DFT results

orthorhombic Sc5HfAu6 (Immm) / r²SCAN / Sc 3d PDOS at E_F (states/eV/Sc atom) 0.83 / Hf 5d PDOS at E_F (states/eV/Hf atom) 0.95 / Au 5d PDOS at E_F (states/eV/Au atom) 0.085
CuAuGa2Te4 (I-42m) / r2SCAN+rVV10 / Cu 3d PDOS at E_F (states/eV/Cu atom) 0.014 / Au 5d PDOS at E_F (states/eV/Au atom) 0.010 / Ga 4s PDOS at E_F (states/eV/Ga atom) 0.002 / Ga 4p PDOS at E_F (states/eV/Ga atom) 0.001 / Te 5s PDOS at E_F (states/eV/Te atom) 0.00 / Te 5p PDOS at E_F (states/eV/Te atom) 0.018